First-principles data

Within r2SCAN meta-GGA, the Mössbauer signal from 193Ir nuclei in BaIrIn$_{5}$ in P4/mmm is found to have an electric quadrupole splitting at the iridium nucleus of -0.25 mm/s, a V$_{zz}$(Ir) of -1.59 ×10²¹ V/m² and an EFG asymmetry parameter η at the Ir site of 0.00.

The 193Ir Mössbauer spectrum of CaHfTiIr2 in I-4m2 was studied in r2SCAN meta-GGA, where its electric quadrupole splitting at the iridium nucleus equals -4.49 mm/s, its V$_{zz}$(Ir) equals -29.1 ×10²¹ V/m² and its EFG asymmetry parameter η at the Ir site equals 0.10.

Within r2SCAN meta-GGA, the Mössbauer signal from 193Ir nuclei in Sr$_{2}$Ir$_{2}$Zn$_{3}$ in C2/m is found to have an electric quadrupole splitting at the iridium nucleus of 4.06 mm/s, a V$_{zz}$(Ir) of 25.1 ×10²¹ V/m² and an EFG asymmetry parameter η at the Ir site of 0.56.

The Mössbauer signal from 193Ir nuclei in RhIrPt$_{2}$ in P4/nmm was studied in r2SCAN meta-GGA, where its electric quadrupole splitting at the iridium nucleus equals -0.07 mm/s.